X1-lanthanum oxyorthosilicate | hybrid DFT (HSE06) | computed direct gap E_g^dir: 6.30 eV